Simulation summary

compound  space group  system  method  result
rhombohedral copper chromium disulfide  #160  -  DFT-r2SCAN  formation energy from the elements -0.8 eV atom⁻¹
orthorhombic Ga9Fe3La2  #63  double counting: fixed, bands: r2scan, kelvin: 600  r2SCAN+DMFT at 600 K with a fixed double counting, paramagnetic  charge gap of the paramagnetic DMFT solution 0.0 eV; largest PM-state long-lived site magnetic moment along one axis calculated with DMFT 1.30 μ_B; maximum instantaneous local moment along a single axis (DMFT) 2.09 μ_B
Al2Mo4O9  C2/m  -  r2SCAN+U  ρ_calc 5.48 g/cc; signed distance to the hull of all other phases (positive above) 51 meV atom⁻¹
cubic AlFeMnNb  #216  (111) facet  DFT-r2SCAN  surface energy σ 2.2 J/m^2